Calculated properties

Task: estimate the DFT-PBEsol result for GeSi2 (space group No. 164).
Answer: theoretical band gap 0.4 eV